Computed values

[DFT-HSE06] ordered Hf₀.₅Zr₀.₅O₂ [No. 7], Ta on the Hf site next to Ga on the Hf site, polar orthorhombic phase, Hf and Zr in alternate (001) planes, charge -1, spin 1/2, about C1 symmetry, nucleus: Ta with 7 O at 1.98 to 2.33 Å, part of the defect and with the most spin (remark: transition-metal guests' couplings missed their lab check; much of the isotropic part may be the PAW potential's error; the PAW potential made test molecules' isotropic parts too large; the orbital term is left out, and may be large; the isotropic part lacks core polarization; in a test radical the isotropic part was over 25% off the all-electron value): isotropic hyperfine coupling constant of ¹⁸¹Ta = -468 MHz